Simulation summary

r²SCAN + spin-orbit coupling run on C8H7IO2Ru (space group P-1) finished: r2SCAN-calculated gap including spin-orbit effects = 2.47 eV
r²SCAN + spin-orbit coupling run on Tl₂CuAuCl₆ (space group I4/mmm) finished: r2SCAN-calculated gap including spin-orbit effects = 0.09 eV
r²SCAN + spin-orbit coupling run on CuCd₂GaTe₄ (space group I4̄2m) finished: r2SCAN-calculated gap including spin-orbit effects = 0.61 eV
r²SCAN + spin-orbit coupling run on h-BN (space group P6₃/mmc) finished: r2SCAN-calculated gap including spin-orbit effects = 4.76 eV [observed: band gap 5.8 eV (hexagonal, 298 K)]
r²SCAN + spin-orbit coupling run on C₁₄H₆BiClN₂O₄ (space group P1̄) finished: r2SCAN-calculated gap including spin-orbit effects = 2.42 eV
r²SCAN + spin-orbit coupling run on PtS₂ (space group R3̄m) finished: r2SCAN-calculated gap including spin-orbit effects = 1.55 eV [observed: PtS2 (P-3m1): band gap 0.95 eV (layer-type structure)]
r²SCAN + spin-orbit coupling run on C₁₀H₁₁NO₂ (space group P1̄) finished: r2SCAN-calculated gap including spin-orbit effects = 2.68 eV
r²SCAN + spin-orbit coupling run on Rb₂NiPt₂Se₄ (space group Fmmm) finished: r2SCAN-calculated gap including spin-orbit effects = 0.70 eV
r²SCAN + spin-orbit coupling run on C10H4I2 (space group P21/c) finished: r2SCAN-calculated gap including spin-orbit effects = 2.73 eV
r²SCAN + spin-orbit coupling run on Rb2PbI2F2 (space group I4/mmm) finished: r2SCAN-calculated gap including spin-orbit effects = 2.49 eV
r²SCAN + spin-orbit coupling run on RbCl2F7 (space group P-1) finished: r2SCAN-calculated gap including spin-orbit effects = 3.34 eV
r²SCAN + spin-orbit coupling run on HgGa2O4 (space group Fd-3m) finished: r2SCAN-calculated gap including spin-orbit effects = 1.08 eV